{"formula": "monoclinic Ba6Au3Sb2As", "sg": "C2/m, monoclinic", "case": "chemically ordered, C2/m", "xc": "hybrid DFT (HSE06)", "enthalpy of formation [eV/atom]": -1.04}
{"formula": "Ge2SSe3", "case": "sheet", "xc": "DFT (PBEsol)", "enthalpy of formation [eV/atom]": -0.17}
{"formula": "monoclinic MnPtO4", "sg": "C2/m, monoclinic", "xc": "BEEF-vdW", "enthalpy of formation [eV/atom]": -1.04}
{"formula": "CaPb4S5", "sg": "I4/m", "xc": "hybrid DFT (HSE06)", "enthalpy of formation [eV/atom]": -0.89}
{"formula": "trigonal TiZrTaSe6", "sg": "P3m1, trigonal", "xc": "PET-OMat-S (machine-learned potential)", "remark": "doubtful: it includes the strain energy of another functional's geometry", "enthalpy of formation [eV/atom]": -1.05}
{"formula": "SrCaSe4", "sg": "P4/nbm", "xc": "PET-OMAD-S (machine-learned potential)", "enthalpy of formation [eV/atom]": -1.35}
{"formula": "Rb2SiSb2", "sg": "Ibam", "xc": "SevenNet-0+D3(BJ) (machine-learned potential)", "enthalpy of formation [eV/atom]": -0.32}
{"formula": "cubic LiZrPdAl", "sg": "P-43m, cubic", "xc": "mBEEF", "enthalpy of formation [eV/atom]": -0.62}
{"formula": "Pb6CdSnSe8", "sg": "P2/m", "xc": "DFT (PBEsol)", "enthalpy of formation [eV/atom]": -0.51}
{"formula": "tetragonal Fe3GaIn2", "sg": "P4/mmm, tetragonal", "xc": "hybrid DFT (HSE06)", "remark": "doubtful: it includes the strain energy of another functional's geometry", "enthalpy of formation [eV/atom]": 0.27}
{"formula": "CsNaTa2O6", "sg": "Amm2", "xc": "DFT (PBEsol)", "enthalpy of formation [eV/atom]": -2.62}
{"formula": "triclinic C6H8I4Hg2N2", "sg": "P-1, triclinic", "xc": "PET-MAD-S 1.6+D3(BJ) (machine-learned potential)", "enthalpy of formation [eV/atom]": -0.22}